Computed values

Formula	Symmetry	Method	Elastic Debye temperature θ$_D$ [K]
ordered Si$_{0.75}$Ge$_{0.25}$	P-4m2	PBEsol	519.7